InAlSb2 [P-4m2], +1.5% biaxial strain in the (001) plane, other dimensions held by optB86b-vdW -> theoretical energy band gap 0.33 eV
monoclinic Si2GeN4 [No. 11], [100] axis strained uniaxially by +2% by DFT (LDA) -> theoretical energy band gap 3.77 eV